formula, case, functional, remark, result
"hydroxylated anatase TiO2(001), with 4.7 terminal OH per nm²", "N atom (in C9H24N3Ti; bonded to 2 C and Ti; one of 3 alike) of the adsorbed product of the step O-H* + Ti(NEtMe)4 → O-Ti(NEtMe)3* + HNEtMe, coverage 0.78 per nm²", PBEsol ΔSCF on r²SCAN+rVV10 geometries, "its lab check passed, but had no case like this; the real surface's full reconstruction is left out; the product may have lower forms", BE(N 1s) relative to E_vac of the surface prior to adsorption (single-line experimental calibration) 403.00 eV
H3PO4-promoted aqueous Ge-Ge hydrolysis in germanium modeled as the GeH(GeH3)(OH)-GeH3 cluster, "3 further explicit waters, etchant at 1 mol/L, direct path with no adduct", ωB97M-V/C-PCM//B3LYP-D4, this method missed its lab check; ωB97M-V's barriers for Ge and SiGe are far above those from measured etch rates, "ΔG‡ at 25 °C (maximum rise in G from the reactants or any prior minimum) 165.6 kJ mol⁻¹; log₁₀(k_TST/s⁻¹) per bond (25 °C, [etchant] = 1 M) -16.2"
gaseous MgCl(NiPr2)⁻, "doublet, anion of: chloro(diisopropylamido)magnesium", ωB97X-D3(BJ), -, d(Mg–Cl) 2.321 Å; d(Mg–N) 1.971 Å; ∠Cl–Mg–N 118 degrees
"surface of amorphous Al2O3, initially clean, on which O atoms at an areal density of 2.7 nm⁻² have each been replaced with 2 Br", 1.11 nm² cell, r²SCAN+rVV10, "a rebuilt layer, which a real surface needn't reach; one patch of a glass that a learned potential made", "avg. Bader partial charge prior to modification, surface Al binding 1 added Br 2.58 e; average Bader charge on surface Al atoms with 1 added Br, after surface modification 2.55 e; mean interatomic distance, prior to modification, along the Al–O back bonds that stay intact, for surface Al binding 1 added Br 1.797 Å; ⟨d(Al–O)⟩ of the intact back bonds after modification for surface Al bonded to 1 of the added Br atoms 1.806 Å"
shorted MIM capacitor with a wurtzite Al0.67Sc0.33N(0001) dielectric and Pt(111) electrodes, "8 cation planes thick, ordered alloy with zigzag chains of the rarer cation, fcc Pt strained to fit the film, single domain, with 1/3 O added for each outermost cation at its top interface, polarized toward the top interface", RPBE on r²SCAN+rVV10 geometries, not checked against measurements; an interface reacted; includes any change in the interface's reconstruction, "relative formation energy ΔEf (stoichiometric interface as zero, O2 reservoir at 0 K, uncorrected) -2.17 eV per O added"
ZnO, "Li at an interstitial site (Li_i), charge +1, C3v symmetry, atom: the defect's Li, with 3 O and 6 Zn as neighbours", HSE06 at r²SCAN's lattice, -, largest wavenumber from the one-atom partial Hessian (rest of the lattice frozen) 510 1/cm
"Al(CH3)3(ads) on RuAl(100) (Al-term., 11.2 CO/nm² preadsorbed)", 1.07 nm² cell, optB88-vdW//rev-vdW-DF2, the same calculation in rev-vdW-DF2 missed its lab check on clean surfaces; it may split as it lands; it binds differently on the clean surface, ΔΔE_ads vs. clean surface (positive = weaker binding) 1.01 eV
bare bixbyite Y2O3(111), "reaction Y* + Hdmae(g) → Y(dmae)* + H* (on O) (dmae = 2-dimethylaminoethoxide) at a top Y atom (originally bonded to 5 O), 1.94 nm² cell", r²SCAN+rVV10, not checked against measurements; a state may be metastable, reaction energy ΔE for taking up the ligand -3.03 eV
amorphous In-Ga oxide (In:Ga = 3:1), "In atom (bonded to 5 O; 3.60 Å from the defect) at an O vacancy with one H 2.3 Å away (charge -1; as H on metal; the missing O was bonded to 3 In; the metals nearest to the vacant site are In at 1.3 Å, In at 2.0 Å, In at 2.5 Å, In at 3.7 Å and In at 3.8 Å)", HSE06 on r²SCAN geometries, "such values missed their lab check, which had only other elements; a learned potential made the glass; the structure isn't a minimum in HSE06; it may ionize in a larger cell; metals trap two of the electrons, and in HSE06 such forms are almost never as stable as charge +1", ¹¹⁵In nuclear quadrupole coupling constant (C_Q) -201 MHz
gas-phase dissociative ionization e⁻ + TeCl(OSiMe3) → Te(OSiMe3) + Cl⁺ + 2 e⁻, -, CCSD(T)//ωB97X-D3(BJ), not checked against measurements, thermochemical threshold Eth(0 K) 15.59 eV
"SiC (polytype 3C, space group F-43m, dopant Cd, C-site dopant occupancy 3.12%, concentration 1.5×10²¹ cm⁻³)", "periodic array of neutral dopants, at the undoped r2SCAN lattice, no spin-orbit coupling", HSE06 on r²SCAN geometries, not checked against measurements, dopant-induced shift ΔE of the lowest-lying sublevel of the majority-spin valence-band edge -0.284 eV; spectral weight of the lowest component of the split valence band maximum in the majority-spin channel 83 %; doping-induced shift of the second-lowest level of the split valence band edge (majority spin) 2.098 eV; share of the valence-band-edge spectral weight in its second-lowest split component (majority spin) 11 %
amorphous In-Ga-Zn oxide (In:Ga:Zn = 4:1:1), "O atom (bonded to 3 In and 1 Zn; 2.83 Å from the defect) at interstitial H (charge -1; as a hydroxyl; nearest metals In at 2.5 Å, In at 2.5 Å, Zn at 2.5 Å, In at 2.8 Å and In at 3.0 Å)", LAK on r²SCAN geometries, "such values missed their lab check; a learned potential made the glass; metals trap two of the electrons, and in HSE06 such forms are almost never as stable as charge +1; includes a lasting rearrangement of the glass", ¹⁷O NMR quadrupolar coupling parameter C_Q 3.23 MHz
perovskite (SrTiO3)_8 containing 1 Sr-site Ca and 1 Ti-site Zr, "one quasi-random cell, stress-free, space group P1, pseudocubic axes a ≤ b ≤ c", r²SCAN+rVV10, not checked against measurements, length of lattice vector a 3.916 Å; lattice constant b 3.917 Å; lattice parameter c 3.923 Å; formula unit volume Vfu 60.18 Å3
α-cristobalite SiO2(101) surface with 4.9 single silanol groups per nm², "band of the Hf-C stretch of CH bonded to two C and Hf (mixed with the skeletal bend at CH bonded to two C and Hf; 2 modes per cell) at the reacting site after the step O-H* + HfCp2Me2 → O-Hf(C5H5)2Me* + CH4, 1.6 nm² cell", r²SCAN+rVV10, "not checked against measurements; the product may have lower forms; less sure, as it couples to atoms that were held", out-of-plane IR intensity per cell 1.8 km/mol
GaN, "pair made of a N self-interstitial and a Ge atom occupying a Ga lattice site (N_i–Ge_Ga), charge +1, spin 1/2, about C1 symmetry", r²SCAN on HSE06 geometries, -, summed spin population Σρ(Ga) 0.04 electrons; summed spin population Σρ(Ge) 0.02 electrons; summed spin population Σρ(N) 0.93 electrons
cubic BN (F-43m) with S on 3.12% of the N sites (2.7×10²¹ cm⁻³), "periodic array of neutral dopants, at the undoped r2SCAN lattice, no spin-orbit coupling", HSE06 on r²SCAN geometries, not checked against measurements, centre of the S d level in the conduction band measured from the top of the valence band 7.98 eV; offset from the valence band maximum to the low-energy edge of the sulfur d resonance in the conduction band 7.93 eV; E_top − E_VBM for the S d level in the conduction band 8.03 eV; electron filling of the sulfur d level resonant with the conduction band 0.0 %; S contribution to the S d-derived level in the conduction band 29 %